Computed values

[RPA@r²SCAN] hexagonal Nb2Ni [P63/mmc, hexagonal]: ΔH_f = 0.00 eV per atom
[Stillinger-Weber (force field)] monoclinic CdSSeZn [Cm, monoclinic], ε_biax = -0.5% in the (001) plane: strain energy = 0.456 meV per atom, average in-plane normal stress (+ tensile, − compressive) = -0.605 GPa